Calculated properties

formula; space group; functional; remark; enthalpy of mixing ΔH_mix from the Pm end members Sn2Ge2STe3 and Sn2Ge2SeTe3 [meV atom⁻¹]
monoclinic ordered Sn0.5Ge0.5Se0.125S0.125Te0.75; #8; HSE; doubtful: it includes the strain energy of another functional's geometry; 0.033